Computed values

rev-vdW-DF2//r²SCAN+rVV10 predicts that the reaction Al* + F* + Zn(C2H5)2(g) → Al(C2H5)* + ZnF(C2H5)(g) at a top Al atom (originally bonded to 3 F and 3 O) on fluorinated α-Al₂O₃ (0001) surface with an F coverage of 10.2 nm⁻² (rebuilt surface, 1.37 nm² simulation cell) (remark: not checked against measurements; a state may be metastable; the starting site has a lower form; the surface has many rebuilt forms, and lower ones may exist) has a reaction energy of the ligand's uptake of 0.49 eV.
HSE06-D3(BJ)//r²SCAN+rVV10 gives the reaction Sn* + F* + Ga(NMe2)3(g) → Sn(NMe2)* + GaF(NMe2)2(g) at a top Sn atom (originally bonded to 6 F) on SnF₄(001) (surface area of 1.65 nm² per cell) (remark: not checked against measurements) a reaction energy of the ligand's uptake of -0.74 eV.
ωB97M-V//r²SCAN+rVV10 predicts that the reaction GaBr* + F* + HBr(g) → GaBr2* + HF(g) at a top Ga atom (originally bonded to 3 F and 2 O) on fluorinated β-Ga2O3(010), with 11.6 F per nm² (1.37 nm² cell) (remark: not checked against measurements; a state may be metastable; the surface is metastable, as it has a lower form) has a reaction energy of the ligand's uptake of -0.01 eV.
RPBE//r²SCAN+rVV10 gives the reaction Co* + Cl* + H(Me2amd)(g) → Co(Me2amd)* + HCl(g) (Me2amd = N,N'-dimethylacetamidinate) at a top Co atom (originally bonded to 5 Cl) on CoCl₂(10-14) (surface area of 1.49 nm² per cell) (remark: not checked against measurements; another spin state is close in energy) a reaction energy of the ligand's uptake of 0.75 eV.
rev-vdW-DF2//r²SCAN+rVV10 predicts that the reaction InCl* + F* + HCl(g) → InCl2* + HF(g) at a top In atom (originally bonded to 6 F) on InF3(01-12) (1.17 nm² cell) (remark: not checked against measurements; a state may be metastable) has a reaction energy of the ligand's uptake of -0.04 eV.
rev-vdW-DF2//r²SCAN+rVV10 predicts that the reaction ZnCl2* + en(g) → ZnCl2(en)* (en = ethylenediamine) at a top Zn atom (originally bonded to 3 O) on unmodified (10-10) surface of B4-type (wurtzite) ZnO (surface area of 1.34 nm² per cell) (remark: not checked against measurements; a state may be metastable) has a reaction energy of the ligand's uptake of -2.01 eV.
r²SCAN+rVV10 gives the reaction AlH* + F* + SiH4(g) → AlH2* + SiH3F(g) at the added Al atom (originally bonded to 5 F) on α-AlF₃(01-12) decorated with a single added AlF₃ unit (surface area of 1.92 nm² per cell) (remark: not checked against measurements; a state may be metastable) a reaction energy of the ligand's uptake of 1.18 eV.
r²SCAN+rVV10 predicts that the reaction Mn(acac)* + Cl* + Hacac(g) → Mn(acac)2* + HCl(g) at a top Mn atom (originally bonded to 5 Cl) on MnCl2(10-14) (1.58 nm² cell) (remark: not checked against measurements) has a reaction energy of the ligand's uptake of 0.08 eV.
rev-vdW-DF2//r²SCAN+rVV10 predicts that the reaction La* + F* + iPrOH(g) → La(OiPr)* + HF(g) at a top La atom (originally bonded to 9 F) on LaF₃(0001) (surface area of 1.33 nm² per cell) (remark: not checked against measurements) has a reaction energy of the ligand's uptake of 0.36 eV.
HSE06-D3(BJ)//r²SCAN+rVV10 gives the reaction Hf* + F* + CH3OH(g) → Hf(OCH3)* + HF(g) at a top Hf atom (originally bonded to 6 F) on HfF₄(100) (surface area of 1.52 nm² per cell) (remark: not checked against measurements) a reaction energy of the ligand's uptake of -0.10 eV.
rev-vdW-DF2//r²SCAN+rVV10 gives the reaction Si* + F* + Hhfac(g) → Si(hfac)* + HF(g) at a top Si atom (originally bonded to 3 O and 1 F) on am-SiO₂ with 4.1 F per nm² of surface (surface area of 1.45 nm² per cell) (remark: not checked against measurements; one patch of a glass that a learned potential made) a reaction energy of the ligand's uptake of 0.82 eV.
RPBE//r²SCAN+rVV10 predicts that the reaction Sc* + F* + Si(CH3)3(OCH3)(g) → Sc(OCH3)* + SiF(CH3)3(g) at a top Sc atom (originally bonded to 5 F) on fivefold site of ScF₃(100) (surface area of 1.62 nm² per cell) (remark: not checked against measurements) has a reaction energy of the ligand's uptake of 0.05 eV.